Task: estimate the PBEsol (partly with r2SCAN force constants) + T-matrix and Boltzmann transport result for oxygen-site arsenic (As_O) in tetragonal rutile O2Sn (q = +3, As relaxed into a vacancy–As_i-like complex, phonon–electron scattering omitted, n_def = 1 × 10^20 cm^-3, directional avg.) (remark: the same calculation in r2SCAN missed its lab check on dopants that give free carriers).
Answer: LTC at 300 K with the defect modelled solely by its mass difference ΔM 34.9 W/m·K

Q: What does r2SCAN (VASP) give for tin on a gold site at a coherent twin boundary (CTB) on (111) in Au (space group Fm-3m, #225)?
A: The defect relaxation volume away from the fault, in the bulk-like region is 5.1 Å3.

Q: What does HSE06 give for hafnium-site silicon next to hafnium-site silicon (Si_Hf–Si_Hf) in monoclinic HfO2 (space group P2_1/c, #14) (charge -1, spin 1/2, about C1 symmetry, nucleus: O with 1 Si at 1.68 Å and 2 Hf at 2.10 to 2.18 Å, 1.68 Å from the atom with the most spin) (remark: this charge is never the stable one)?
A: The isotropic ¹⁷O hyperfine constant A_iso is -49.8 MHz, the anisotropic ¹⁷O hyperfine coupling constant b (A∥ = a + 2b) is -9.64 MHz, the ¹⁷O quadrupole coupling constant is -2.94 MHz, the EFG asymmetry (Vxx − Vyy)/Vzz is 0.59, the net unpaired spin inside the atomic Voronoi polyhedron is 0.057 electrons and the net s-electron spin within the atom's projector augmented-wave sphere is 0.006 electrons.

Task: estimate the DD-r2SCAN result for Si on C's site next to a vacancy of C in 4H-SiC (space group P63mc) (on the hexagonal site of C and the quasi-cubic site of C, net spin 0 μB at charge 0 and 1 μB at charge -1) (remark: such values missed their lab check).
Answer: vertical luminescence energy for conduction-band electron capture, initial defect charge 0 0.14 eV, vertical optical transition energy for electron ionization at q = -1 1.22 eV, vertical emission energy for radiative hole capture at charge state -1 2.28 eV and vertical optical transition energy for hole ionization at q = 0 3.37 eV

Q: What does LDA give for Tb-substituted polar orthorhombic HfO2 with Tb on 6.25% of cation sites and 1.56% of the O sites vacant to compensate it (cell and ions relaxed to zero stress, single Hf30Tb2O63 SQS cell, single-domain state, 1 along the long axis, 3 along P measured from the fluorite phase) (remark: not checked against measurements)?
A: The d33 piezoelectric coefficient is -2.7 pm/V, the d31 piezoelectric coefficient is -0.8 pm/V, the d32 piezoelectric coefficient is -2.1 pm/V, the d15 piezoelectric coefficient is -1.3 pm/V, the d24 piezoelectric coefficient is 7.6 pm/V and the thin-film piezoelectric coefficient d33,f along c, substrate-clamped is -3.77 pm/V.

Task: estimate the r2SCAN ΔSCF on r2SCAN+rVV10 geometries result for a surface Zr atom (bonded to 6 O, and to F of the adsorbate; 1.2 Å below the adsorbate-free surface's top heavy atom) beside intact adsorbed CF4 on bare (-111) surface of monoclinic ZrO2 (adsorbate coverage of 0.75 per nm²) (remark: its lab check passed, but had no case like this; less sure for a transition metal in a compound).
Answer: Zr 3d5/2 BE shift from the substrate signal 0.20 eV, ΔBE_initial(Zr 3d5/2) vs. substrate peak 0.14 eV and final-state (screening) contribution to the Zr 3d5/2 binding energy shift from the substrate line 0.06 eV

Task: estimate the ωB97M-V//ωB97X-D3(BJ) result for the gas-phase protolysis SiH(N(CH3)2)3 + HBr → SiBr(N(CH3)2)3 + H2.
Answer: reaction enthalpy ΔHr (298 K) -103.6 kJ mol⁻¹, ΔrG(100 °C, 1 bar) -95.8 kJ mol⁻¹, ΔrG(200 °C, 1 bar) -93.8 kJ mol⁻¹, ΔrG(300 °C, 1 bar) -92.0 kJ mol⁻¹ and ΔrG(400 °C, 1 bar) -90.2 kJ mol⁻¹

Q: What does r2SCAN give for an O atom (bonded to 3 Ga; 3.01 Å from the defect) at an O vacancy (charge 0; the missing O was bonded to 1 In and 2 Ga; nearest metals Ga at 1.5 Å, In at 1.6 Å, Ga at 2.6 Å, Ga at 3.3 Å and In at 3.4 Å) in non-crystalline In-Ga oxide of metal composition In:Ga = 1:1 (remark: not checked against measurements; a learned potential made the glass; with the core hole its sign may differ)?
A: The initial-state ΔBE(O 1s) vs. the O mean in the defect-free film is 0.39 eV and the O 1s binding energy shift in the initial-state approximation, relative to the same atom without the defect is 0.19 eV.

Q: What does PBEsol on HSE06 geometries give for aluminum-site scandium (Sc_Al) in alpha-Al2O3 (charge +1, spin 1/2, about C1 symmetry, nucleus: O with 3 Al at 1.85 to 1.95 Å and 1 Sc at 2.04 Å, 2.49 Å from the atom with the most spin)?
A: The isotropic ¹⁷O hyperfine constant A_iso is -4.81 MHz, the anisotropic ¹⁷O hyperfine coupling constant b (A∥ = a + 2b) is -11.0 MHz, the ¹⁷O quadrupole coupling constant is 1.53 MHz and the net unpaired spin inside the atomic Voronoi polyhedron is 0.067 electrons.

Task: estimate the LAK on r2SCAN geometries result for an O atom (bonded to 2 In and 1 Ga at 1.86 to 2.07 Å) in amorphous In-Ga oxide (In:Ga = 2:1) (defect-free, quenched sample 8) (remark: such values missed their lab check; a learned potential made the glass).
Answer: electric quadrupole coupling constant C_Q of the O-17 nucleus 5.05 MHz

Task: estimate the r2SCAN result for Re on Ga's site in CuAu-I ordered InGaAs2 (space group P-4m2) (an ordered alloy, in its lowest form at each charge) (remark: not checked against measurements).
Answer: relaxation volume ΔV_rel of the +1 charge state, Fermi energy at the valence band edge 1.0 Å3, relaxation volume at charge +1, Fermi level at the bottom of the conduction band 16.4 Å3, linear strain dependence of the formation energy under in-plane biaxial tension on (001), defect charge +1, Fermi level pinned at the valence band edge -31 meV/% and sensitivity of the formation energy to tensile strain along [100] of the tetragonal unit cell with transverse directions stress-free, charge state +1, EF = VBM -15 meV/%

Q: What does rev-vdW-DF2 give for C2H6* on Al/Cu-terminated η2-CuAl(001), Miller indices in the b < c < a setting?
A: The change in zero-point energy upon adsorption is 0.01 eV, the net QTAIM charge on the adsorbate is -0.06 e, the work function change upon adsorption at one adsorbate per 1.23 nm² is -0.12 eV and the highest unscaled harmonic adsorbate frequency ω_max is 3007 cm⁻¹.

Q: What does LAK on r2SCAN geometries give for an O atom (bonded to 4 In at 2.06 to 2.34 Å) in non-crystalline In-Zn oxide of metal composition In:Zn = 2:1 (defect-free, melt-quenched sample 7) (remark: such values missed their lab check; a learned potential made the glass; the sign means little, as η is near 1)?
A: The electric quadrupole coupling constant C_Q of the O-17 nucleus is -2.02 MHz.

Q: What does G0W0@ωB97X-D3(BJ)//ωB97X-D3(BJ) give for gaseous PtS2 (name: platinum disulfide) (remark: not checked against measurements; spin-contaminated)?
A: The ionisation energy of occupied level 1, counted from the highest, degenerate levels grouped is 9.7 eV, the ionisation energy of occupied level 2, counted from the highest, degenerate levels grouped is 10.3 eV, the ionisation energy of occupied level 3, counted from the highest, degenerate levels grouped is 10.8 eV, the ionisation energy of occupied level 4, counted from the highest, degenerate levels grouped is 11.1 eV, the ionisation energy of occupied level 5, counted from the highest, degenerate levels grouped is 13.1 eV and the ionisation energy of occupied level 6, counted from the highest, degenerate levels grouped is 14.3 eV.

Task: estimate the HSE06 result for an interstitial chromium atom next to substitutional gold (Cr_i–Au_Si) in Si (charge 0, spin 3/2, about C3v symmetry, nucleus: Cr with 9 Si at 2.51 to 2.75 Å and 1 Au at 2.61 Å, part of the defect and with the most spin) (remark: may be spin-contaminated; sensitive to the k-mesh).
Answer: net unpaired spin inside the atomic Voronoi polyhedron 3.735 electrons, net s-electron spin within the atom's projector augmented-wave sphere 0.042 electrons, p-orbital spin population in the atom's PAW sphere 0.037 electrons and integrated d spin density inside the atomic PAW sphere 3.490 electrons

Q: What does r2SCAN+rVV10 give for the etch step (*O)2SiF2 + CF3(g) → (*O)SiF2(CF3) + *O• (CF3• breaking the Si-O back bond, from the Si side; once the site has reacted with 1 HF) on α-cristobalite SiO2(101) with a surface fluorine density of 4.9 nm⁻² (1.63 nm² slab model)?
A: The bond length d_Si–C in the product for the bond formed in the reaction is 1.90 Å.